[r2SCAN+rVV10//rev-vdW-DF2] reaction Co(tmeda)Cl2(g) + 3 AlH(CH3)2(g) → CoAl(s) + 2 AlH(CH3)Cl(g) + 4 C2H4(g) + 2 HCN(g) + 11/2 H2(g), tmeda: tetramethylethylenediamine (remark: this method missed its lab check, putting depositions too far uphill): electronic contribution to the reaction energy = 5.79 eV, reaction free energy ΔG(T = 200 °C, pi = 1 bar for each gas) = -1.52 eV, reaction free energy ΔG(T = 300 °C, pi = 1 bar for each gas) = -2.77 eV, reaction free energy ΔG(T = 400 °C, pi = 1 bar for each gas) = -4.02 eV
[r2SCAN+rVV10//rev-vdW-DF2] reaction 2 Ni(PF3)4(g) + 3 AlI3(g) + 9/2 H2(g) → Ni2Al3(s) + 8 PF3(g) + 9 HI(g) (remark: this method missed its lab check, putting depositions too far uphill): electronic contribution to the reaction energy = 10.66 eV, reaction free energy ΔG(T = 200 °C, pi = 1 bar for each gas) = 4.41 eV, reaction free energy ΔG(T = 300 °C, pi = 1 bar for each gas) = 3.26 eV, reaction free energy ΔG(T = 400 °C, pi = 1 bar for each gas) = 2.12 eV
[r2SCAN+rVV10//rev-vdW-DF2] the reaction 32/5 Ti5Si3(s) + TiCpCl3(g) → 24/5 Ti5Si4(s) + 3/2 TiCl2(s) + 5/2 TiH2(s) + 5 TiC(s) (remark: this method missed its lab check, putting depositions too far uphill): electronic contribution to the reaction energy = -9.93 eV, reaction free energy ΔG(T = 200 °C, pi = 1 bar for each gas) = -8.68 eV, reaction free energy ΔG(T = 300 °C, pi = 1 bar for each gas) = -8.33 eV, reaction free energy ΔG(T = 400 °C, pi = 1 bar for each gas) = -7.98 eV
[r2SCAN+rVV10//rev-vdW-DF2] TaSi₂(s) formation via TaF₅(g) + 13/4 SiH₂Cl₂(g) → TaSi₂(s) + 5/4 SiF₄(g) + 13/2 HCl(g) (remark: this method missed its lab check, putting depositions too far uphill): electronic contribution to the reaction energy = 2.30 eV, reaction free energy ΔG(T = 200 °C, pi = 1 bar for each gas) = 0.44 eV, reaction free energy ΔG(T = 300 °C, pi = 1 bar for each gas) = 0.08 eV, reaction free energy ΔG(T = 400 °C, pi = 1 bar for each gas) = -0.30 eV